Calculated properties

With binary-encounter-Bethe (BEB) theory on G0W0 levels//ωB97X-D3(BJ), we obtain for gaseous SiMeF (name: fluoro(methyl)silicon) (remark: this method missed its lab check) a peak electron-impact total ionization cross section (TICS) of 7.48 Å².
Calculations on gaseous GeF(OH) (name: fluoro(hydroxo)germanium) with binary-encounter-Bethe (BEB) theory on G0W0 levels//ωB97X-D3(BJ) (remark: this method missed its lab check) yield a peak electron-impact total ionization cross section (TICS) of 6.25 Å².